Computed values

At the r2SCAN ΔSCF on r2SCAN+rVV10 geometries level, a surface Co atom (bonded to 9 Co, and to Cl of the adsorbate; 0.2 Å above the adsorbate-free surface's top heavy atom; one of 3 alike) beside intact adsorbed AlCl3 on clean Co(0001) (areal coverage of 1.19 per square nanometer) (remark: its lab check passed, but had no case like this; at best metastable, as a reacted form is lower; about the mean of a spin-split line) shows a Co 2p3/2 chemical shift referenced to the substrate's own Co 2p3/2 line of -0.17 eV, an initial-state contribution to the Co 2p3/2 core-level shift relative to the substrate peak of -0.17 eV and a Co 2p3/2 final-state shift vs. the substrate line of 0.00 eV.